DFT results

| Formula | Functional | Remark | Resistance–area product (RA) [fΩ m²] | Average electron reflection coefficient [%] | Landauer conductance per unit cross-sectional area [×10¹⁵ S/m²] |
|---|---|---|---|---|---|
| [1$\bar{1}$00] symmetric tilt grain boundary with boundary plane (1 1 $\bar{2}$ 12) in hcp Ru | PBEsol + Landauer transport | the same calculation in r2SCAN missed its lab check | 0.674 | 53.7 | 0.7967 |